First-principles data

Formula & Symmetry & System & Theory & Remark & Result \\
\hline
gaseous MnOBr2 & - & name: dibromooxomanganese & ωB97X-D3(BJ) & - & zero-point energy 0.125 eV \\
CHCHCHCC adsorbate on RuAl(100), Al-terminated & - & - & rev-vdW-DF2 & - & shortest bond from adsorbate C to surface Al 1.99 Å; shortest bond from adsorbate C to surface Ru 2.41 Å; longest C-C bond length within the adsorbate 1.45 Å; longest C-H bond length within the adsorbate 1.11 Å \\
Al(CH$_3$)$_2$Br* dissociation into Al(CH$_3$)Br* and CH$_3$* on the Al/Sc-terminated Al$_3$Sc(111) surface & - & - & r2SCAN+rVV10//rev-vdW-DF2 & this method puts whole depositions too far uphill & reaction energy (each species adsorbed separately) -0.22 eV \\
(11$\bar{2}$0) face of alpha-AlF$_3$ & - & reaction Al* + 3 F* + 2 Hacac(g) → Al vacancy + AlF(acac)2(g) + 2 HF(g) at a top Al atom (originally bonded to 5 F), 1.39 nm^2 surface supercell & ωB97M-V//r2SCAN+rVV10 & r2SCAN+rVV10 missed its lab check on which materials etch & overall reaction energy per atom removed 2.88 eV \\
SiO$_2$(101) surface (α-cristobalite) bearing 4.9 OH/nm² as single silanols & - & reaction O-AlEt2* → O-Al(CH2CH2)* + C2H6 (hydrogen transfer between ligands; following O-H* + AlEt3 → O-AlEt2* + C2H6; the grafted Al is bonded to one O and one OH of the surface), periodic surface cell, 1.63 nm² & r2SCAN+rVV10 & not checked against measurements & reaction energy (to the separated products) 1.85 eV; reaction energy (to the adsorbed products, before desorption) 1.58 eV; desorption energy of the gaseous product 0.27 eV \\
SiCl2N(CH3)2 adsorbed on Si-terminated ZrSi2(021) (axes c < a < b) & - & - & optB88-vdW//rev-vdW-DF2 & the same calculation in rev-vdW-DF2 missed its lab check & formation energy (against CH4(g), NH3(g), SiH4(g), HCl(g) and H2(g)) -1.67 eV \\
gaseous TaCl4(NHtBu) & - & name: (tert-butylamido)tetrachlorotantalum & binary-encounter-Bethe (BEB) theory on Hartree-Fock orbitals with an ωB97M-V threshold & not checked against measurements; Hartree-Fock's electronic state may differ from DFT's & total electron-impact ionization cross section at 70 eV 27.5 Å²; total electron-impact ionization cross section at 100 eV 26.8 Å²; total electron-impact ionization cross section at 200 eV 21.3 Å²; total electron-impact ionization cross section at 500 eV 12.4 Å²; total electron-impact ionization cross section at 1000 eV 7.52 Å² \\
amorphous HfO$_2$ with 6.7 F/nm² & - & 1.19 nm^2 surface supercell & r2SCAN+rVV10 & one patch of a glass that a learned potential made; the surface is metastable, as it has a lower form & highest occupied level of the slab (relative to vacuum) -7.09 eV; lowest unoccupied level of the slab (relative to vacuum) -2.74 eV \\
the gas-phase dissociative electron attachment e⁻ + AlH2F → AlHF + H⁻ & - & - & ωB97M-V//ωB97X-D3(BJ) & not checked against measurements & thermochemical threshold energy at 0 K 2.87 eV \\
the gas-phase dissociation TaCl4(OEt)⁻ → TaCl4⁻ + OEt & - & - & ωB97M-V//ωB97X-D3(BJ) & not checked against measurements; a ground state's spin is unsure; a structure keeps a stray imaginary mode & dissociation energy at 0 K 4.30 eV \\
O vacancy decorated with 2 H atoms close to the a-Al$_2$O$_3$/bixbyite-In$_2$O$_3$(001) interface & - & 4.7 Å from interface 1, on the bixbyite In$_2$O$_3$ side & r²SCAN & one site in one model; the passivant doesn't stay bonded at the defect; not checked against measurements & passivation reaction energy (negative if exothermic) exchanging atoms with H2 molecules (Fermi level at mid-gap of bixbyite In2O3) -1.31 eV \\
bare Mo(110) surface & - & bis(tert-butylimido)bis(dimethylamido)molybdenum adsorbed on a full inhibitor layer of butanal (bound by butanal → C4H7O* + ½ H2; 5.9 per nm²), simulation cell cross-section 1.54 nm² & r2SCAN+rVV10 & - & shortest distance from the molecule's H to an inhibitor's H 2.28 Å; height of the precursor's Mo above the undisturbed layer's top heavy atom 3.2 Å; net Bader charge of the adsorbed molecule 0.01 e \\
cubic TiN & Fm$\bar{3}$m & pure shear stress on the (110) plane in the [001] direction & r²SCAN & - & distance between the Ti-N neighbours that the load stretches most (at 17.5% shear strain) 2.133 Å; distance between the Ti-N neighbours that the load stretches most (at 21% shear strain) 2.141 Å; distance between the Ti-N neighbours that the load stretches most (at 24.5% shear strain) 2.152 Å; distance between the Ti-N neighbours that the load stretches most (at 28% shear strain) 2.166 Å \\
Ru(0001) surface with a 1/4 ML p(2×2) oxygen adlayer in hcp hollow sites & - & F atom (bonded to Mo, and to Ru of the surface; one of 3 alike) of intact adsorbed MoF6, θ = 0.99 nm⁻² & PBEsol ΔSCF on r2SCAN+rVV10 geometries & not checked against measurements; partly dissociated, with a bond stretched by over 18% & core-level F 1s binding-energy shift (relative to F bonded to Mo in gaseous MoF6, after adding the adsorbate-free surface's work function) -4.24 eV \\
amorphous In-Ga-Zn oxide (In:Ga:Zn = 1:4:1) & - & Ga atom (bonded to 4 O at 1.85 to 1.95 Å), defect-free, quenched sample 2 & r²SCAN & such values missed their lab check; a learned potential made the glass & quadrupole coupling C_Q of ⁷¹Ga 19.7 MHz; field-gradient asymmetry η 0.78 \\
*HfHNCl → *HfNCl + *H on the Hf/N-terminated HfN(100) facet & - & - & rev-vdW-DF2 & this method missed its lab check; the program warned about an electronic state & activation barrier from the adsorbed reactant 1.15 eV \\
splitting of FeI(g) into atomic iron and atomic iodine & - & - & PBE0-D3(BJ)//ωB97X-D3(BJ) & not checked against measurements; includes a large, rough spin-orbit shift; a ground state's spin is unsure & bond dissociation energy at 0 K 2.42 eV \\
Cl-covered Si(001)-2×1 & - & band of the Si-Cl stretch of Cl bonded to Si (one mode per cell) at the reacting site before the step SiCl2(g) + Cl* → SiCl3* (at a surface Si atom), 2.4 nm² cell & r2SCAN+rVV10 & - & mean length of the stretching bonds 2.057 Å; Cartesian force constant between the bond's two atoms (along the bond) 14.9 eV/Å² \\
tetragonal Pt$_2$Si & I4/mmm & Pt$_\text{Si}$ & RPBE + defect scattering theory & not checked against measurements; spin-orbit coupling would change it & residual resistivity in the dilute limit (averaged over directions) 21.7 μΩ cm per at.% \\
Si2N2O & Cmc21 & vacancy of N, charge +2, spin 1/2, about C1 symmetry, nucleus: O with 2 Si at 1.59 to 1.65 Å, 1.59 Å from the atom with the most spin & DD-PBE0 on HSE06 geometries & this charge is never the stable one & isotropic ¹⁷O hyperfine coupling a -28.4 MHz; axial ¹⁷O hyperfine coupling b (A∥ = a + 2b) -7.25 MHz; quadrupole coupling eQVzz/h of ¹⁷O -5.64 MHz; net spin on the atom (in its Voronoi cell) 0.045 electrons \\
bilayer of MoSSe (S-Mo-Se from the bottom) sliding from AbA BaB to AbA CbC stacking & - & stacking notation starts at the bottom, capitals mark anions & optB86b-vdW & not checked against measurements & lattice constant (fixed at the lone layer's) 3.225 Å; change in the electrostatic potential step (vacuum above minus below) -20.4 mV; switchable 2D polarization (half the magnitude of the change in the vertical dipole per area) 0.091 pC/m \\
amorphous Si$_3$N$_4$ with surface densities of 4.3 NH$_2$ and 4.3 NH per nm² & - & reaction [C6H5S]* + MoO2Cl2 → Cl* + [C6H5S]MoO2Cl at a full inhibitor layer of benzenethiol (bound by PhSH + NH2* → C6H5S* + NH3; 3.4 per nm²), simulation cell cross-section 1.16 nm² & optB88-vdW//r2SCAN+rVV10 & not checked against measurements; its edge-sharing tetrahedra may be unusually reactive; one patch of a glass that a learned potential made; the slab has a lower form & transition-state energy (relative to the separated reactants) 0.82 eV; activation barrier (from the adsorbed state) 1.46 eV; reaction energy (from the separated reactants to the adsorbed products) -0.71 eV; reaction energy (from the separated reactants to the separated products) 0.32 eV \\
neutral Be atom interacting with a neutral Y atom in vacuum & - & lowest electronic state found, unrestricted calculation & scalar-relativistic r2SCAN & - & expectation value of S² (0.1 Å apart) 8.75; expectation value of S² (0.125 Å apart) 8.75; expectation value of S² (0.15 Å apart) 8.75; expectation value of S² (0.2 Å apart) 8.75; expectation value of S² (0.25 Å apart) 8.75; expectation value of S² (0.3 Å apart) 0.76 \\
gaseous InMe2(NHMe) & - & name: dimethyl(methylamido)indium & B2GP-PLYP-D3(BJ)//ωB97X-D3(BJ) & not checked against measurements & vertical ionization energy 7.97 eV; adiabatic ionization energy 7.35 eV; adiabatic electron affinity 0.18 eV; anion vertical detachment energy 0.91 eV \\
organosilicate glass (SiCOH) with one methyl group to three Si (modelled as Si30C10O55H30) & - & one He atom, at one cell's lowest site, centred 2.98 Å from the nearest atom of the undisturbed glass, closest contact He to O 2.99 Å, at rest & r2SCAN+rVV10 & the glass is a bond-switching model & Bader charge of He -0.01 e; largest displacement of an atom of the glass 0.02 Å; strain energy of the glass 0.00 eV \\
gas-phase reaction LaCl3(SMe2) → LaCl3 + Me2S & - & - & ωB97M(2)//PBE0-D3(BJ) & not checked against measurements & bond dissociation enthalpy at 298 K 104.0 kJ/mol \\
Na substituting for Ta in amorphous Ta$_2$N & - & sample mean, one value per site & PBEsol on r2SCAN geometries & not checked against measurements; a learned potential made the glass; other atoms move most in some hops; some hops end in hardly any well; only 1 site gave a value; sites were chosen for an easy hop of the host's atom & barrier to hop into a neighbouring Ta vacancy 0.42 eV \\
the gas-phase ion-pair formation e⁻ + CHF=CH → C2HF⁺ + H⁻ + e⁻ & - & parent molecule: 2-fluorovinyl radical & r2SCAN-D4//ωB97X-D3(BJ) & not checked against measurements & thermochemical threshold energy at 0 K 12.48 eV \\
2H-WS$_2$ (P63/mmc) with 12.5% of the W atoms replaced by V (2.3×10²¹ cm⁻³) & - & bulk layered compound, periodic impurities in the neutral charge state, lattice vectors from r2SCAN+rVV10 before doping, SOC off & TASK on r2SCAN+rVV10 geometries & not checked against measurements & shift on doping of the lowest level into which the conduction band edge splits (majority spin) -0.035 eV; spectral weight of the lowest level into which the conduction band edge splits (majority spin) 9 %; shift on doping of the second-lowest level into which the conduction band edge splits (majority spin) 0.086 eV; spectral weight of the second-lowest level into which the conduction band edge splits (majority spin) 85 % \\
4H-SiC & - & As$_\text{Si}$–N$_\text{C}$ complex, 4H polytype, charge +1, spin 1/2, on the hexagonal site of C and the quasi-cubic site of Si, about Cs symmetry, nucleus: N with 3 Si at 1.80 to 1.81 Å, part of the defect, 2.39 Å from the atom with the most spin & HSE & - & isotropic ¹⁴N hyperfine coupling a 72.9 MHz; axial ¹⁴N hyperfine coupling b (A∥ = a + 2b) 12.3 MHz; quadrupole coupling eQVzz/h of ¹⁴N -0.92 MHz; field-gradient asymmetry η 0.22; net spin on the atom (in its Voronoi cell) 0.245 electrons; net s spin on the atom (in its PAW sphere) 0.026 electrons \\
amorphous InGaZnO$_4$ & - & O atom (bonded to 2 In and 1 Ga; 3.45 Å from the defect) at an O vacancy holding one H (charge -1; as H on metal; the missing O was bonded to 2 In and 1 Zn; nearest metals In at 1.9 Å, Zn at 2.2 Å, In at 2.2 Å, Ga at 3.3 Å and Ga at 3.6 Å) & r²SCAN & not checked against measurements; a learned potential made the glass; it may ionize in a larger cell; metals trap two of the electrons, and in HSE06 such forms are almost never as stable as charge +1; includes a lasting rearrangement of the glass; without the cell's charged background, about 0.2 eV higher per unit of positive charge; with the core hole its sign may differ & initial-state O 1s binding-energy shift (relative to its element's mean in the defect-free film) -0.28 eV; initial-state O 1s binding-energy shift (relative to the same atom without the defect) 0.21 eV \\
elementary step SiH$_2$Br* + * → SiH$_2$* + Br* on Mo$_3$Si(110) with Si termination & - & - & harmonic transition-state theory on optB88-vdW//rev-vdW-DF2 & the same calculation in rev-vdW-DF2 missed its lab check on barriers & log10 of the forward rate constant in s⁻¹ (200 °C) 11.8; log10 of the forward rate constant in s⁻¹ (300 °C) 11.9; log10 of the forward rate constant in s⁻¹ (400 °C) 12.0; log10 of the backward rate constant in s⁻¹ (300 °C, per site at unit coverages) 10.3 \\